| Formula | Space group | Method | Result |
|---|---|---|---|
| Ag2AuAsTe4 | P2/m | r2SCAN+rVV10 | mean atoms-in-molecules (AIM) basin volume for Ag 20.6 Å^3; mean atoms-in-molecules (AIM) basin volume for Au 23.2 Å^3; mean atoms-in-molecules (AIM) basin volume for As 20.8 Å^3; mean atoms-in-molecules (AIM) basin volume for Te 29.1 Å^3 |
| Hf2ZnAl5 | Pbam | r2SCAN | CIE L* 76; redness (a*) -3; CIE b* -5; chroma in the CIE L*a*b* colour space 6 |
| WFe3Al2 | P4/mmm | r2SCAN | optical reflectivity R at 450 nm 47 %; optical reflectivity R at 550 nm 51 %; optical reflectivity R at 633 nm 53 %; optical reflectivity R at 650 nm 54 % |
| Pd15In4Bi | P4/mmm | r2SCAN | bismuth electric field gradient (V_zz) 3.78 ×10²¹ V/m²; EFG asymmetry parameter η at the Bi site 0.00; magnitude of C_Q(Bi) 38.6 MHz; highest-frequency Bi NQR line 6.43 MHz |